1. Y5Si6 (Cmmm), (010) surface: r²SCAN surface energy σ 1.11 J m-2
2. YScO2(10-11) (R-3m, #166): r2SCAN+rVV10 surface energy σ 1.41 J m-2